Simulation summary

At the rev-vdW-DF2 with HSE06 band edges level, In-site La (LaIn) in InAl3P4 (#215) (chemically ordered alloy, elemental reservoirs (Δμ_i = 0 for all species)) (remark: not checked against measurements) shows a midgap formation energy of -0.12 eV and a ground-state defect charge for E_F − E_V = E_g/2 of 0.00 e. According to PBEsol ΔSCF on r²SCAN geometries, a pair made of Hf-site Nb and a N interstitial (Nb_Hf–N_i) in monoclinic HfO2 (#14) (charge 0, on the O site with 3 Hf at 2.04 to 2.14 Å, atom: O with 1 N at 1.47 Å, 1 Nb at 2.01 Å and 2 Hf at 2.18 to 2.68 Å, part of the defect) (remark: such values missed their lab check) has a ΔE_B(O 1s) relative to the perfect-crystal O site average of 1.48 eV. According to DFT-PBEsol, the band of the Si-O stretch of O bonded to Al and Si (mixed with the Al-O stretch of O bonded to Al and Si; one mode per cell) at the reacting site after the step O-SiMe3* + Al2Me6 → O-Al2Me5* + SiMe4 (earlier: SiMe3(NMe2) binds at O-H and loses NMe2 as HNMe2) on Q³ α-cristobalite SiO2(101) surface (4.9 SiOH nm⁻²) (lateral cell size 1.6 nm²) (remark: the product may have lower forms) has a d_avg of the bonds involved in the stretching mode of 1.597 Å. According to DFT-r2SCAN, a Si vacancy with added 4 H near the interface of SiO2 on Si0.75Ge0.25(001) strained to Si (3.5 Å into the Si0.75Ge0.25 from interface 1) (remark: one site in one model; shallow levels aren't counted) has a lowest-energy charge state over the entire Si0.75Ge0.25 bandgap of 0.00 e.